Simulation summary

r2SCAN gives ZnMoN2 (space group P6_3mc, no. 186) a ρ of 7.49 g/cm3, an energy relative to competing phases of 8 meV atom⁻¹ and a cohesive energy of 4.60 eV atom⁻¹.